crystal, symmetry, system, functional, remark, result, lab value
rubidium calcium trifluoride, P4/mbm, "Sr_Rb, on 1 of 6 sublattice sites", HSE06, -, theoretical largest energy gap near the Fermi level 8.225 eV; theoretical HOMO-LUMO gap 0.000 eV, "undoped RbCaF3 (perovskite, Pm-3m): band gap = 10.8 eV (impurity luminescence excitation spectrum)"
Rb₄Zn₂PbSn, Amm2, -, HSE06, -, theoretical largest energy gap near the Fermi level 0.863 eV; theoretical HOMO-LUMO gap 0.863 eV, -
La3BiO6, R-3, "Br substituting for O (site 2 of 2), 1 in 24", DD-r2SCANH, doubtful, theoretical largest energy gap near the Fermi level 2.391 eV, -
lead tetroxide, Pbam, "Te_Pb (site 1 of 2), x_Te = 8.33%", Hartree-Fock, "doubtful: differences from other cells or methods may come from unequal k-meshes, smearings or other settings", theoretical largest energy gap near the Fermi level 8.091 eV; theoretical HOMO-LUMO gap 8.091 eV, "undoped Pb3O4 (red lead, P42/mbc): band gap = 2.14 eV"
barium silicofluoride, Fm-3m, -, PBEsol, -, theoretical largest energy gap near the Fermi level 7.113 eV; theoretical HOMO-LUMO gap 7.113 eV, -
Cd₇HgS₆Se₂, P3m1, -, RS-DDH, -, theoretical largest energy gap near the Fermi level 1.292 eV; theoretical HOMO-LUMO gap 1.292 eV, -
thortveitite-type scandium digermanate, -, "substitutional vanadium impurity at the germanium site, on 1 of 6 sublattice sites", DD-RSH-CAM, -, theoretical largest energy gap near the Fermi level 6.263 eV; theoretical HOMO-LUMO gap 6.263 eV; cell spin magnetic moment 1 μ_B; maximum site-projected spin moment 0.832 μ_B, -
TiP2O6F2, P-3, "Si substituting for P, 1 in 6", LDA, doubtful, theoretical largest energy gap near the Fermi level 2.588 eV, -
Cd₄ZnSSe₄, R3m, "Sᵢ⁰, 30-atom supercell", HSE06, -, theoretical largest energy gap near the Fermi level 1.418 eV; theoretical HOMO-LUMO gap 1.418 eV, -
beta-OsP4, P-1, -, LDA, -, theoretical largest energy gap near the Fermi level 1.228 eV; theoretical HOMO-LUMO gap 1.228 eV, "band gap = 0.6 eV (h, triclinic, powder, 450 to 500 K, thermal gap, twice the resistivity activation energy, resistivity vs temperature)"
NbSe2IBr, P-1, "Cl substituting for I, 1 in 6", r2SCANh, -, theoretical largest energy gap near the Fermi level 1.793 eV; theoretical HOMO-LUMO gap 1.793 eV, -
Bi₂Al₄O₉, Pbam, "Zr_Bi, on 1 of 4 sublattice sites", HSE06, -, theoretical largest energy gap near the Fermi level 3.210 eV; theoretical HOMO-LUMO gap 0.561 eV; cell spin magnetic moment 1 μ_B; maximum site-projected spin moment 0.393 μ_B, -
Rb₃NaW₂O₈, P-3m1, "Ta_W, on 1 of 6 sublattice sites", HSE06, -, theoretical largest energy gap near the Fermi level 5.046 eV; theoretical HOMO-LUMO gap 1.123 eV; cell spin magnetic moment 1 μ_B; maximum site-projected spin moment 0.546 μ_B, -
MnZn3Te4, P-42m, "Sb substituting for Te, 1 in 16", HSE06, -, theoretical largest energy gap near the Fermi level 1.602 eV; theoretical HOMO-LUMO gap 0.000 eV; maximum site-projected spin moment 4.422 μ_B, -
Rb₂Ag₂GeS₄, C2/c, "Na_Ag (site 1 of 2), on 1 of 8 sublattice sites", DD-RSH-CAM, -, theoretical largest energy gap near the Fermi level 4.000 eV; theoretical HOMO-LUMO gap 4.000 eV, -
Li₂HfBr₆, P-31m, "V_Li⁰, 27-atom supercell", HSE06+D3(BJ), -, theoretical largest energy gap near the Fermi level 4.023 eV; theoretical HOMO-LUMO gap 0.000 eV; cell spin magnetic moment 1 μ_B; maximum site-projected spin moment 0.120 μ_B, -